AlGa₂BP₃Sb in P3m1, (2+2) SL
functional: r2SCAN
E_f: -0.15 eV atom⁻¹

KGdS2 in R-3m
functional: SevenNet-0 (machine-learned potential)
E_f: -1.90 eV atom⁻¹